DFT results

BaCuSnSe4 in I4mm; SevenNet-l3i5 (machine-learned potential); formation energy from the elements -0.54 eV per atom
ScAlPAs in Pmn2_1; DFT (PBEsol); formation energy from the elements -0.72 eV per atom
LiCoF4 in P2_1/c, non-spin-polarized; PBE+U; calculated min. direct gap 1.779 eV
Pb4SnTe5 in R-3m; DFT (PBEsol) (remark: doubtful); hole effective mass mh* harmonically averaged over directions 0.089 m_e
B2 YRh in Pm-3m; optB86b-vdW (remark: doubtful); electronic density of states near the Fermi level (within about 0.2 eV) 0.364 states/eV per atom; mean Fermi velocity ⟨vF⟩ 3.615 10⁵ m/s
HfTiO4 in P-4m2; DFT (PBE) (remark: doubtful); average electron effective mass 1.13 m_e
Hg2AsBr in P3m1; DFT (PBEsol); average volume per atom 27.3 Å3/atom
L10 TiGa; WC; average volume per atom 15.2 Å3/atom
In2TeO in Ima2; r2SCAN meta-GGA; average electron effective mass 0.31 m_e
EuNdRh2Zn2 in Pnma; PBE+U; average volume per atom 20.6 Å3/atom
Sn2GeSi in Pmm2; DFT-LDA; bulk modulus B 59 GPa
Ge4ScBi3Te10 in Pm; PET-MAD-S 1.6 (machine-learned potential); formation energy from the elements -0.28 eV per atom